Task: estimate the r2SCAN+rVV10 shifted to the HSE06 gap result for GdScH2Cl4 (No. 187).
Answer: real part of the refractive index at 589 nm with the electric field perpendicular to c 2.17 and nc(589 nm) 1.98

Q: What does r2SCAN+rVV10 give for Sr3Ce2PuAs6 (C2/m)?
A: The density-of-states mass of conduction electrons is 12 m0, the NC (300 K) is 1e+21 per cm³, the energy difference from the first conduction band to the next with the same spin is 0.06 eV, the effective mass of holes is 1.4 m0, the valence band DOS mass is 1.4 m0 and the valence band effective density of states Nv at room temperature is 4.2e+19 per cm³.

Task: estimate the r²SCAN result for Na3Cu3As2 (R-3m).
Answer: calculated direct gap Eg^dir 0.69 eV

Task: estimate the r2SCAN + spin-orbit coupling result for Tl2SnIBrCl2 (No. 107).
Answer: spin-orbit-induced spin splitting in the valence band 0.00 meV, conduction-band spin splitting Δc 160 meV and conduction-band spin-splitting constant α 1.3 eV Å

Task: estimate the r²SCAN result for PdSc6S4 (No. 63).
Answer: ε2^inter(3 eV) 5.4 and ε2^inter(5 eV) 5.2

Task: estimate the r²SCAN result for Sr3GaAlSn2 (No. 44).
Answer: light transmittance τv of a 10 nm layer 25 %, hyperbolic bandwidth 0.46 eV and interband ε2 averaged over 800–2500 nm 7.9

Task: estimate the r²SCAN result for PtSnP (No. 14).
Answer: ħω_p 0.37 eV, vF,rms 2.31 ×10⁵ m/s, λ × ρ0 949 ×10⁻¹⁶ Ω m², smallest principal plasma frequency 0.27 eV, maximum Drude plasma frequency 0.48 eV and figure of merit ρλ along the optimal transport axis 596 ×10⁻¹⁶ Ω m²

Q: What does r2SCAN+rVV10 give for trichlorosulfonium tetrachloroaluminate (No. 7)?
A: The E_above_hull is 0.0 meV/atom, the cohesion energy is 2.83 eV atom⁻¹ and the density is 2.08 g/cm^3.

Task: estimate the r²SCAN result for CaSc2S4 (No. 227).
Answer: η of the EFG at S 0.00, magnitude of the S quadrupole coupling constant 3.10 MHz and highest S NQR frequency 1.55 MHz

Q: What does r²SCAN give for YPtAl3 (Pnma)?
A: The mean net atomic charge of Y from Bader analysis is 1.54 e, the mean net atomic charge of Pt from Bader analysis is -4.48 e and the mean net atomic charge of Al from Bader analysis is 0.98 e.

Task: estimate the r2SCAN+rVV10 result for Ba12InC18H4 (No. 12).
Answer: dNN(C–C) 1.31 angstrom, closest Ba–C contact distance 2.79 angstrom, closest Ba–H contact distance 2.96 angstrom and closest Ba–In contact distance 4.11 angstrom

Q: What does r²SCAN give for Nb6VSn (Cmmm)?
A: The C_abs/V of a small sphere in water (400–700 nm) is 12 μm²/μm³ and the C_abs/V of a small sphere in water (700–1350 nm) is 3.5 μm²/μm³.

Q: What does r2SCAN+U give for CaZnNiF6 (No. 102)?
A: The B0 is 100 GPa.

Q: What does r2SCAN+rVV10 give for Rb2USnSe4 (P2/m)?
A: The energy separation to the next valence band of the same spin is 0.19 eV.

Q: What does r²SCAN give for Sr3LaMg4 (No. 123)?
A: The electronic DOS at the Fermi energy is 0.85 per eV per atom.

Task: estimate the r2SCAN+rVV10 shifted to the HSE06 gap result for KLiSrCl4 (No. 11).
Answer: direct optical absorption onset E_onset at 1 μm⁻¹ 6.71 eV, calculated offset of the absorption onset above the band gap 0.26 eV, direct optical absorption onset E_onset at 10 μm⁻¹ 7.45 eV, α_dir(589 nm) 0.00 per μm and limiting efficiency of a 0.5-micrometre-thick solar cell based on the direct absorption spectrum 0.0 %

Task: estimate the HSE06 result for TlOs(PO4)2 (No. 147).
Answer: calculated direct gap Eg^dir 2.33 eV

Q: What does r2SCAN+U give for Rb3V2Cl2F5 (No. 139)?
A: The closest V–F contact distance is 2.07 angstrom, the closest V–Cl contact distance is 2.52 angstrom and the closest Rb–F contact distance is 2.95 angstrom.

Q: What does r2SCAN+rVV10 give for SrI2 (Pnma)?
A: The formation energy is -1.9 eV atom⁻¹.
Experiment gives SrI2 (Pbca) a formation enthalpy of -558.1 kJ/mol (298 K).

Q: What does r2SCAN+U give for CuNi(SO4)2 (No. 14)?
A: The electric field gradient Vzz at Cu is -17.1 ×10²¹ V/m², the η of the EFG at Cu is 0.06, the magnitude of the Cu quadrupole coupling constant is 91.1 MHz, the highest Cu NQR frequency is 45.6 MHz, the electric field gradient Vzz at Ni is -2.70 ×10²¹ V/m² and the η of the EFG at Ni is 0.52.

Q: What does r2SCAN+U give for Ba3MnHf2O9 (No. 164)?
A: The density-of-states mass of conduction electrons is 11 m0, the NC (300 K) is 9.5e+20 per cm³, the energy difference from the first conduction band to the next with the same spin is 0.00 eV, the effective mass of holes is 2.3 m0, the valence band DOS mass is 6.4 m0 and the valence band effective density of states Nv at room temperature is 4.1e+20 per cm³.

Task: estimate the r²SCAN result for Pd4B (No. 141).
Answer: ε2^inter(0.5 eV) 45, ε2^inter(0.75 eV) 36, ε2^inter(1 eV) 34, ε2^inter(1.25 eV) 30, ε2^inter(1.5 eV) 24 and ε2^inter(2 eV) 18

Task: estimate the r²SCAN result for Co2Sn3 (No. 194).
Answer: largest local spin moment inside an integration sphere 1.09 μB

Q: What does r²SCAN give for Y3Rh2Ge2 (No. 57)?
A: The number of 4d electrons per yttrium atom in filled states is 2.0, the occupied Y 4d band centre relative to EF is -2.42 eV, the number of 4d electrons per rhodium atom in filled states is 8.4, the occupied Rh 4d band centre relative to EF is -2.75 eV, the number of 4s electrons per germanium atom in filled states is 1.3 and the occupied Ge 4s band centre relative to EF is -9.10 eV.